| Crystal | Symmetry | Theory | Remark | net magnetization [μB per atom] |
|---|---|---|---|---|
| strontium orthogermanate (Sr₂GeO₄) | Fddd | GGA-PBE | - | 0.00 |
| Y3AsTe2Cl2 | Cmmm | r2SCAN+rVV10 | - | 0.00 |
| Zr2SnSe6 | P-31m | r2SCAN+rVV10 | - | 0.00 |
| CdZn2Se3 | Cmc21 | r2SCAN+rVV10 | - | 0.00 |
| BaPt | Pm3̄m | GGA-PBE | - | 0.00 |
| Cs₂BiCrS₄ | R3̄m | r2SCAN+rVV10 | the magnetic order is undecided | 0.38 |
| TiTaSi | P4/nmm | r²SCAN | - | 0.00 |
| Mn₅Rh₇Te₂ | R3̄m | r²SCAN | - | 1.86 |